Computed values

* ZrPdSrTe3 [P21/m]: r2SCAN+rVV10 avg. Bader vol. (Sr) 19.8 Å3, avg. Bader vol. (Pd) 21.0 Å3, avg. Bader vol. (Zr) 14.9 Å3, avg. Bader vol. (Te) 36.9 Å3
* Al2Ti2Zr [P4/mbm]: r2SCAN meta-GGA Ti quadrupolar coupling constant CQ (absolute value) 28.2 MHz, highest Ti NQR frequency 6.02 MHz, electric field gradient Vzz at Al 2.30 ×10²¹ V/m², asymmetry parameter of the electric field gradient at Al 0.09, Al quadrupolar coupling constant CQ (absolute value) 8.14 MHz, highest Al NQR frequency 2.44 MHz
* Sc3Y [P63/mmc]: r2SCAN meta-GGA magnetization M 0.69 μ_B/atom
* ZrCrCo [Amm2]: r2SCAN meta-GGA Js 0.58 T, spin polarisation P(EF) -4 %
* Pd2LaO4 [I41/a]: r2SCAN meta-GGA La 5d PDOS at EF (states/eV/La atom) 0.055, La 4f PDOS at EF (states/eV/La atom) 0.032, Pd 4d PDOS at EF (states/eV/Pd atom) 1.04, O 2p PDOS at EF (states/eV/O atom) 0.35
* C17H21NO [P-1]: r2SCAN+rVV10 N quadrupolar coupling constant CQ (absolute value) 3.84 MHz, highest N NQR frequency 2.99 MHz
* Pt3PdCa2 [R-3m]: r2SCAN meta-GGA mean Bader effective charge QB of Ca 1.41 e, mean Bader effective charge QB of Pd -0.43 e, mean Bader effective charge QB of Pt -0.80 e
* PbTlCd2Eu4 [P4/mmm]: r2SCAN meta-GGA electronic density of states N(EF) with SO coupling 0.77 per eV per atom
* Ni3P-type Ta3Ge: r2SCAN meta-GGA modulus of rigidity (G) 77.4 GPa, Young's modulus (Y) 207 GPa, ν 0.34, density ρ 14.8 g/cm3, B 211 GPa, universal anisotropy index (5G_V/GR + KV/KR − 6) 0.58 [experiment: density = 14.83 g/cm³ (Fe3P type, X-ray density, X-ray powder diffraction)]
* BaCm2F8 [C2/m]: r2SCAN meta-GGA hull distance 20 meV/atom, cohesive energy 5.76 eV atom⁻¹, density ρ 7.78 g/cm3, M_tot 0.00 μB per formula unit, heat of formation with spin-orbit effects included -4.225 eV atom⁻¹
* ZnPtLa2 [Amm2]: r2SCAN meta-GGA E_form -0.78 eV atom⁻¹
* Ni15ScGe4 [P4/mmm]: r2SCAN meta-GGA E_form -0.26 eV atom⁻¹
* NbTa3 [P4/mmm]: r2SCAN meta-GGA bulk modulus K 196 GPa
* VTiLa2N5 [Cmc21]: HSE06 hybrid DFT calculated electronic band gap 1.59 eV
* CsNpSn2Br8 [P-1]: r2SCAN+rVV10 μ_Np 3.74 Bohr magnetons
* In2MgTe4 [P-42m]: r2SCAN+rVV10 bulk modulus K 30 GPa